Computed values

single Mg atom on suspended single-layer GaSe with one V_Se in the top face
functional: RPBE on r2SCAN+rVV10 geometries
remark: the same calculation in r2SCAN+rVV10 missed its lab check; may not be converged; a lower state that displaces an atom of the sheet isn't counted
−ΔE_ads at the most stable site, relative to the free atom: 0.18 eV
energy relative to an adatom on the pristine sheet at its deepest site: -0.25 eV

non-crystalline In-Zn oxide of metal composition In:Zn = 1:3, In atom (bonded to 5 O; 2.56 Å from the defect) at interstitial H (charge +1; as a hydroxyl; nearest metals Zn at 2.4 Å, Zn at 2.5 Å, In at 2.6 Å, In at 2.7 Å and In at 2.7 Å)
functional: r2SCAN meta-GGA
remark: such values missed their lab check, which had only other elements; a learned potential made the glass; the sign means little, as η is near 1
¹¹⁵In quadrupolar coupling constant C_Q: 247 MHz
asymmetry parameter of the nuclear quadrupole interaction: 0.93

amorphous Ta2O5 with 4.7 OH per nm², surface O atom (bonded to 2 Ta; 2.0 Å below the adsorbate-free surface's top heavy atom) beside the adsorbed product of the step O-H* + O-AlMe2* → (O)2AlMe* + CH4 (earlier: AlMe3 monomer binds at O-H and loses Me as CH4), coverage 0.79 per nm²
functional: HSE06 ΔSCF on r2SCAN+rVV10 geometries
remark: its lab check passed, but had no case like this; one small patch, and a learned potential made the glass; the surface is metastable, as it has a lower form; the product may have lower forms
BE(O 1s) relative to E_vac of the surface prior to adsorption (single-line experimental calibration): 534.93 eV
oxygen 1s core-electron binding energy shift (ΔCEBE) from the same level in the substrate: -0.38 eV

diamond (carbon), carbon interstitial, net spin 1 μB at charge -1 and 0 μB at charge -2, in a metastable form at charge -1
functional: DD-r2SCAN
remark: such values missed their lab check
photoluminescence linewidth at 0 K for recombination of a conduction-band electron with the defect in charge state -1: 0.19 eV
FWHM at 0 K of the luminescence from hole capture by a centre of charge -2: 0.20 eV

oxidation of the Si-Si bond in the silicon cluster model Si(SiH3)2F-SiH3 by H2SO5 in aqueous solution, 3 further explicit waters, etchant at 1 mol/L, its parts already together, multistep oxidation
functional: ωB97M-V/C-PCM//B3LYP-D4
remark: this method missed its lab check; the vibrations don't confirm a saddle
ΔG at 25 °C from the separated reactants to the first transition state (Si–O bond formation with hydrogen transfer): 104.8 kJ mol⁻¹

ferroelectric orthorhombic (Pca2_1) Hf0.5Zr0.5O2(001) sandwiched between RuAl(110) electrodes under short-circuit conditions, 8 cation planes thick, ordered alloy, CsCl-type RuAl strained to fit the film, abrupt single-domain model, polarization counted from cubic fluorite, with 1/2 F added for each outermost cation at its top interface, polarized away from the top interface
functional: LDA on r2SCAN+rVV10 geometries
remark: not checked against measurements; includes any change in the interface's reconstruction
energy change from the stoichiometric interface (relative to F2 at 0 K, uncorrected): -3.74 eV per F added

alpha-Al2O3 (R-3c), Co on Al's site, charge +1, spin 1/2, about C3 symmetry, nucleus: Al with 6 O at 1.84 to 2.04 Å, 3.57 Å from the atom with the most spin, mean of 3 alike
functional: HSE06 hybrid DFT
e²qQ/h of ²⁷Al: 3.45 MHz
nuclear quadrupole coupling asymmetry η: 0.23
Voronoi spin population of the atom: 0.001 electrons

interstitial H near the interface of SiO2 on GaN(1-100), 3.5 Å into the amorphous SiO2 from interface 2, bonded to 1 O at charge +1, bonded to 1 Si at charge -1
functional: HSE06 hybrid DFT
remark: one site in one model; this method missed its lab check
isotropic H-1 hyperfine coupling constant of the atom with the largest spin density, charge state 0: 1458.8 MHz

the reaction HCHO* → CH2* + O* on Rh(111) precovered with 1.9 acac per nm², 1.57 nm² cell, acac: acetylacetonate
functional: optB88-vdW//rev-vdW-DF2
remark: not checked against measurements
surface reaction energy ΔE, each adsorbate in its own cell: -0.05 eV

elementary step SiBrCH3* + * → SiCH3* + Br* on Mo5Si3(110) with Si termination
functional: rev-vdW-DF2
Si–Br distance in the transition state, breaking bond: 2.75 Å
ν_imag of the transition state (magnitude, slab frozen): 89 cm^-1
Q_ads^TS (Bader, net): -0.30 e
ΔE_ZPE‡ for the forward reaction: -0.01 eV

CH3OH(ads) → CH2OH(ads) + H(ads) on acetylacetonate-covered Ir(111) (3.1 ligands/nm²), 1.61 nm² cell, acac: acetylacetonate
functional: r2SCAN+rVV10//rev-vdW-DF2
remark: the same calculation in rev-vdW-DF2 missed its lab check on clean surfaces' barriers; the layer has a lower arrangement that the search missed; the search may have missed a lower arrangement of the layer
activation energy (Ea) relative to the adsorbed reactant state: 1.18 eV
transition-state energy referenced to the vapor-phase reactant: 0.66 eV

wurtzite aluminum nitride (P6_3mc), sulfur atom occupying a nitrogen lattice site adjacent to a magnesium atom occupying an aluminum lattice site, charge +1, spin 1/2, about Cs symmetry, nucleus: N with 4 Al at 1.87 to 1.90 Å, 2.92 Å from the atom with the most spin, mean of 2 alike
functional: HSE06 hybrid DFT
p-orbital spin population in the atom's PAW sphere: 0.033 electrons